DFT results

1. tetragonal HoTiGe (P4/nmm, tetragonal), (001) slab, 7.6 Å slab: DFT (PBEsol) average nearest-neighbor distance 2.789 Å, z_max − z_min of the slab's atomic positions 5.135 Å, shortest interatomic distance d_min 2.715 Å